- LiMnAu2 (space group Fm-3m): r2SCAN net spin moment 1.1 μB per atom
- Co5Al4 (space group I4/mmm): mBEEF (remark: doubtful) net spin moment 0.5 μB per atom
- Fe2NiB (space group Pnma), +3% shear deformation between [001] and [100]: PBEsol net spin moment 1.0 μB per atom
- KV2Br6 (space group P-31m), FM spin arrangement: SOGGA net spin moment 0.6 μB per atom